Calculated properties

trigonal ZnRe2O8 (space group No. 164) was studied in rev-vdW-DF2, where its ρ equals 5.25 g/cm3 and its energy relative to competing phases equals -81 meV atom⁻¹. In experiments on ZnRe2O8 (phase not stated), the density is 5.46 g/cm³.